Calculated properties

r2SCAN+U run on CoSn2O5 (cobalt tin oxide) (Cmcm), T = 600 K finished: lattice thermal conductivity along the a axis = 3.5 W/(m K), κ_lat (b axis) = 3.5 W/(m K), c-axis lattice thermal conductivity = 3.7 W/(m K)